Compound; Space group; Case; Theory; Remark; Result
NaPd3; I4/mmm; -; PBEsol; doubtful; N(E) within ~0.4 eV of EF 0.907 states/eV per atom
(101̄0) Cl6 Cs5 Rb1 surface; P3̄m1, No. 164; 12.6 Å thick layer; MACE-MPA-0 (machine-learned potential); -; surface energy γ 0.35 J m-2
Nb1 O8 Ti1 V1 W1; Pmmm, No. 47; -; PBEsol; doubtful; maximum local spin moment 1.219 μ_B
ordered Hf₀.₅Ti₀.₅O₂; Pc, No. 7; neutral Ti on the Hf site (Ti_{Hf}), vs. pure elements, 24 atoms/cell; LAK; doubtful: it includes the strain energy of another functional's geometry; formation enthalpy 1.93 eV